Simulation summary

Formula & Space group & System & Method & Remark & Highest phonon wavenumber at q = 0 (without LO–TO splitting) [cm^-1] \\
\hline
Cs₄H₄TeS₃ & Cm & using the Rb₄H₄TeS₃ cell parameters & r²SCAN & without LO-TO splitting & 4291 \\